First-principles data

Compound  Space group  Method  Formation energy [eV per atom]
AuSi₂Sb₃  Cc, monoclinic  DFT-r2SCAN  0.13
Bi₂Te  P3̄m1, trigonal  DFT-r2SCAN  0.01